Computed values

compound; system; theory; remark; change in apparent activation energy relative to the clean surface, both measured from the gas phase [eV]
reaction Rh(EtCp)(CO)2* → Rh(CO)2* + (EtCp)* on Rh(111) precovered with 1.3 (EtCp) per nm²; 1.57 nm² cell; rev-vdW-DF2; "this method missed its lab check on clean surfaces' barriers; only an estimate, as no saddle converged; the clean surface's value is doubtful"; 0.57